[Ge(OH)6]2- + C3H4O4 = [Ge(C3H2O4)(OH)4]2- + 2 H2O (aqueous) (ligand, in any protonation state: malonate) was studied in PBE0-D3(BJ)/SMD//B3LYP-D4 with 12 explicit outer waters (remark: not checked against measurements, and ωB97M-V/SMD's mean absolute error on binding constants is 1.8 log units; a species often fell apart among outer waters), where its logarithmic equilibrium constant log K at 25 °C equals 11.6. the gas-phase DEA reaction TeOF4 + e⁻ → TeF4 + O⁻ was studied in r²SCAN-D4//ωB97X-D3(BJ) (remark: not checked against measurements), where its 0 K thermochemical threshold energy equals 0.41 eV. A C atom (bonded to O and Mo, and to Si and Ni of the surface) of intact adsorbed Mo(CO)6 on bare Pnma-NiSi(010) (shortest cell edge along b) (coverage 0.89 × 10¹⁴ cm⁻²) was studied in r²SCAN ΔSCF on r²SCAN+rVV10 geometries (remark: not checked against measurements; the thin slab distorts; the surface is metastable, as it has a lower form; at best metastable, as a reacted form is lower; a bond of the surface opens), where its C 1s core-level shift (work function of the adsorbate-free surface added) with respect to C bound to O and Mo in gaseous molybdenum hexacarbonyl equals -4.64 eV, its initial-state part of the C 1s shift (relative to C bonded to O and Mo in gaseous hexacarbonylmolybdenum, after adding the adsorbate-free surface's work function) equals -0.98 eV and its final-state (screening) part of the C 1s shift (relative to C bonded to O and Mo in gaseous hexacarbonylmolybdenum, after adding the adsorbate-free surface's work function) equals -3.66 eV. Within ωB97X-D3(BJ), gaseous ZnCl(OEt)⁻ (doublet, anion of: chloro(ethoxo)zinc) is found to have a ZPVE of 1.906 eV. Aluminum diffusing by the vacancy mechanism in Os (#194) (occupying the Os lattice site, associated with a missing Os atom) was studied in DFT-r2SCAN, where its Bader charge on Al in the most stable configuration equals 2.20 e, its local magnetic moment on Al in the most stable configuration equals 0.0 μB, its ΔV_rel (ground state) equals -3.7 Å³ and its shortest Al–Os interatomic distance in the most stable configuration equals 2.66 Å. Within BEEF-vdW on rev-vdW-DF2 geometries, an ordered monolayer of the sulfonic acid C4H10O3S (R-SO3H → RSO3* + H*, R = butyl, H* on a surface anion) on (001) face of bare monoclinic HfO2 (remark: this kind of calculation missed its lab check; at one density or more, includes a rearrangement of the surface) is found to have a more stable of the coverages 2.53 and 3.79 by energy per molecule of 2.53 molecules/nm². Within ωB97M-V//ωB97X-D3(BJ), the protonolysis reaction Al(CH3)3 + HN(CH3)2 → Al(N(CH3)2)(CH3)2 + CH4 in the gas phase (remark: this method missed its lab check on activation energies) is found to have a 298 K activation enthalpy for the singlet channel measured from the separated-reactant asymptote of 9.1 kJ mol⁻¹. the gas-phase dissociation SiF(NMe2) → Si(NMe2) + F was studied in r²SCAN-D4//ωB97X-D3(BJ) (remark: not checked against measurements), where its bond dissociation energy D_0 equals 6.21 eV. An O atom (bonded to 2 In and 1 Ga; 2.84 Å from the defect) at an O vacancy (charge +2; the missing O was bonded to 2 In and 1 Ga; nearest metals Ga at 2.1 Å, In at 2.4 Å, In at 2.7 Å, Ga at 3.0 Å and Ga at 3.4 Å) in amorphous In-Ga oxide (In:Ga = 1:2) was studied in DFT-r2SCAN (remark: not checked against measurements; a learned potential made the glass; without the cell's charged background, about 0.2 eV higher per unit of positive charge; with the core hole its sign may differ), where its initial-state O 1s core-level binding energy shift relative to the O average in the defect-free film equals 0.55 eV and its O 1s BE shift (initial state only, same atom, defective minus pristine) equals 0.44 eV. Within DFT-PBEsol, IrLaSi (#198) (crystal structure from r2SCAN) is found to have a specific Sharvin conductance, (001) plane of 0.212 ×10¹⁵ S/m², a specific Sharvin conductance, (110) plane of 0.223 ×10¹⁵ S/m² and a specific Sharvin conductance, (111) plane of 0.232 ×10¹⁵ S/m². Within DFT-r2SCAN, an In atom (bonded to 6 O; 3.24 Å from the defect) at interstitial H (charge -1; as H on metal; nearest metals In at 1.8 Å, Ga at 2.7 Å, Zn at 2.9 Å, Ga at 2.9 Å and In at 2.9 Å) in a-InGaZnO4 cooled at a rate of 3 × 10¹² K/s (remark: not checked against measurements; a learned potential made the glass; usually not the lowest form at this charge; includes a lasting rearrangement of the glass; without the cell's charged background, about 0.2 eV higher per unit of positive charge; with the core hole its sign may differ) is found to have an initial-state In 1s core-level binding energy shift relative to the In average in the defect-free film of -0.29 eV and an In 1s BE shift (initial state only, same atom, defective minus pristine) of 0.06 eV. An N atom (bonded to 2 C, and to Ru of the surface) of intact adsorbed imidazole on pristine ruthenium (0001) substrate (coverage 0.99 × 10¹⁴ cm⁻²) was studied in r²SCAN ΔSCF on r²SCAN+rVV10 geometries (remark: not checked against measurements), where its core-level N 1s binding-energy shift (relative to N bonded to 2 C in gaseous imidazole, after adding the adsorbate-free surface's work function) equals -1.18 eV, its initial-state part of the N 1s shift (relative to N bonded to 2 C in gaseous imidazole, after adding the adsorbate-free surface's work function) equals 2.35 eV and its final-state (screening) part of the N 1s shift (relative to N bonded to 2 C in gaseous imidazole, after adding the adsorbate-free surface's work function) equals -3.53 eV. A fluorine interstitial (F_i) in AlCo (#221) (energetically preferred site, F with 2 Al and 2 Co neighbors, HF as the F source, H2 released) was studied in r²SCAN+rVV10 on rescaled r²SCAN geometries (remark: not checked against measurements; run without spin, though r2SCAN would give the crystal moments), where its E_sol (no ZPE) equals 4.20 eV and its energy of solution corrected for zero-point vibrations using r2SCAN frequencies equals 4.16 eV. Within HISS, a manganese dopant on a gallium site (MnGa) in beta-Ga2O3 (Ga site surrounded by 6 O atoms averaging 2.00 Å away, m_tot(q = +1) = 3 μB, m_tot(q = 0) = 4 μB) (remark: this method missed its lab check) is found to have a charge-state transition level (+/0) referenced to the VBM of 2.30 eV and a charge-state transition level (+/0) under the CBM of 3.10 eV. the isolated neutral Mg–Bi diatomic system (lowest state found, φ defined by V(r) = (Z_1Z_2e²/4πε_0r)φ(r)) was studied in scalar-relativistic r²SCAN (remark: not checked against measurements; lacks spin-orbit coupling, which matters here), where its screening function at r = 1 Å equals 0.00920, its screening function at r = 1.1 Å equals 0.00659, its screening function at r = 1.2 Å equals 0.00480, its screening function at r = 1.3 Å equals 0.00354, its screening function at r = 1.4 Å equals 0.00265 and its screening function at r = 1.5 Å equals 0.00199. O interstitial in an amorphous In-Ga mixed oxide (In:Ga = 1:5 by moles of metal) (site that forms a peroxide in charge state 0, with one O bonded to Ga at 2.00 and 2.02 Å and the other to Ga at 1.86 Å and In at 2.52 Å) was studied in HISS (remark: a learned potential made the glass; not checked against measurements, and a related check on crystals missed; a single hole may be bound too weakly; one site in one model), where its charge-state transition level (0/-) under the CBM equals 0.75 eV, its charge-state transition level (-/2-) under the CBM equals 2.27 eV, its charge-state transition level (0/-) referenced to the VBM equals 3.52 eV and its charge-state transition level (-/2-) referenced to the VBM equals 2.00 eV. the gas-phase dissociative ionization e⁻ + i-Si4H10 → Si(SiH3)3 + H⁺ + 2 e⁻ was studied in ωB97M-V//ωB97X-D3(BJ) (remark: not checked against measurements), where its 0 K thermochemical threshold energy equals 17.05 eV. one Nb atom on free-standing monolayer 1H-WSe2 with one W vacancy was studied in rev-vdW-DF2 on r²SCAN+rVV10 geometries (remark: not checked against measurements; a trap on the path costs more to leave; from below, a trap on the path costs more to leave; leaving the opening costs more; this method shows no barrier at that structure), where its permeation barrier through the sheet from the upper side, relative to the adsorption site where the atom lands equals -0.02 eV and its energy barrier for penetration through the sheet from below, measured from the landing site equals -0.02 eV. Within transition-state theory on rev-vdW-DF2//r²SCAN+rVV10, the reaction Ru(EtCp)2 → C14H17Ru* + H* (by C-H scission; Ru(EtCp)2 = bis(ethylcyclopentadienyl)ruthenium) on clean (110) surface of molybdenum (1.12 nm² slab cell, gas phase at 10 Pa) (remark: this method missed its lab check on sticking probabilities; crowded by its periodic images; the adsorbed molecule has a nearly broken bond) is found to have an activation energy of the reaction from the adsorbed state, from the local Arrhenius slope at 250 °C of 0.28 eV and a log10[k(250 °C)/s⁻¹] for the adsorbed precursor state reacting of 10.8. C migration by the interstitial mechanism in TiAl (P4/mmm) was studied in r²SCAN+rVV10 on rescaled r²SCAN geometries (remark: not checked against measurements; run without spin, though r2SCAN would give the crystal moments; reaching this path from the most stable site may cost more), where its classical (001) in-plane migration barrier (no ZPE) equals 2.53 eV and its diffusion barrier in the (001) plane with r2SCAN zero-point correction equals 2.50 eV. Within RPBE on r²SCAN geometries, the γ-line for a rigid shift of 1/3[-12-10] on the (10-11) plane of Zr (#194) (remark: not checked against measurements) is found to have an unstable SFE with out-of-plane relaxation only of 632 mJ/m². GaAs (F-43m) with Mg on 3.7% of the Ga sites (8.1×10²⁰ cm⁻³) (periodic array of neutral dopants, at the undoped r2SCAN lattice, no spin-orbit coupling) was studied in TASK on r²SCAN geometries (remark: not checked against measurements), where its VBM position above EF in the charged, jellium-compensated undoped cell with the same hole count equals 0.263 eV. Within optB88-vdW//r²SCAN+rVV10, the reaction Ru(EtCp)2 → C14H17Ru* + H* (by C-H scission, on the surface's metal atoms; Ru(EtCp)2 = bis(ethylcyclopentadienyl)ruthenium) at a full inhibitor layer of N,N-dimethylaniline (bound by PhNMe2 → C8H10N* + ½ H2; 2.2 per nm²) on clean TiN(100) (1.78 nm² periodic slab model) (remark: not checked against measurements; a higher saddle may lie on the way; its electronic state is in doubt) is found to have an activation energy from the adsorbed state of 3.24 eV. the gas-phase dissociative ionization e⁻ + InMe(SMe) → In(SMe)⁺ + CH3 + 2 e⁻ was studied in CCSD(T)//ωB97X-D3(BJ) (remark: not checked against measurements), where its 0 K thermochemical threshold energy equals 8.73 eV.